DFT results

[r²SCAN] NbFeRh₂ (space group P4/mmm): lightness (L*) = 84, redness (a*) = -1, b* value = 1, chroma (C*ab) = 2